{"formula": "AgLi₄O₉Si₂Ti", "sg": "P4mm", "xc": "HSE06", "net spin moment [μ_B/atom]": 0.00}
{"formula": "B₄Si₃", "sg": "P-1", "xc": "r2SCAN", "ρ [g/cm³]": 2.39, "decomposition energy (negative if stable) [meV/atom]": 38, "atomisation energy per atom [eV/atom]": 5.53, "total density of states (TDOS) at EF [per eV per atom]": 0.02}
{"formula": "InNb₆Se₅Te₃", "sg": "P-6", "case": "(10-10) face, another cut", "xc": "r2SCAN", "E_surf [J m-2]": 0.64}
{"formula": "Ag3NiNbO5", "sg": "P-1", "xc": "r²SCAN+U", "remark": "the magnetic order is undecided", "max. atomic moment [Bohr magnetons]": 1.68, "saturation magnetization [T]": 0.00, "ferromagnetic stabilization energy relative to the lowest competing magnetic order [meV per magnetic atom]": 0.0}
{"formula": "NbSnTiV", "sg": "P4/nmm", "xc": "r2SCAN", "E_f [eV/atom]": -0.26}
{"formula": "NiTiB6N6F6", "sg": "P312", "xc": "r²SCAN+rVV10", "E_f [eV/atom]": -2.08}
{"formula": "HfTaN3", "sg": "R3c", "xc": "r2SCAN", "net spin moment [μ_B/atom]": 0.00}
{"formula": "Li₅N₄Ni₄", "sg": "P-6m2", "case": "(11-20) face, no spin", "xc": "r2SCAN", "E_surf [J m-2]": 0.29}
{"formula": "NNbSe", "sg": "R-3m", "xc": "r²SCAN+rVV10", "shear modulus G [GPa]": 34, "Young modulus [GPa]": 86}
{"formula": "bismuth phosphate (BiPO₄)", "sg": "I4₁/a", "xc": "r2SCAN", "ρ [g/cm³]": 7.16, "decomposition energy (negative if stable) [meV/atom]": 45, "atomisation energy per atom [eV/atom]": 4.88, "lab value": "BiPO4 (P21/m): density 6.323 g/cm³"}
{"formula": "O₄RuTi", "sg": "I4₁md", "xc": "r²SCAN+U", "net spin moment [μ_B/atom]": 0.00}
{"formula": "Ag₃K₃P₂", "sg": "R-3m", "xc": "r²SCAN+rVV10", "V/N [Å³/atom]": 25.7}